Computed values

Formula	Case	Theory	Remark	Decadic logarithm of the forward rate coefficient in s⁻¹ at 200 °C	Decadic logarithm of the forward rate coefficient in s⁻¹ at 300 °C	Decadic logarithm of the forward rate coefficient in s⁻¹ at 400 °C	log10(k_rev/s⁻¹) at 300 °C, per site at unit coverages
ligand dissociation step Mo(acac)2* → Mo(acac)* + acac* over Mo(321)	acac: acetylacetonate	harmonic transition-state theory on RPBE//rev-vdW-DF2	an earlier saddle may be higher	13.0	13.1	13.1	2.5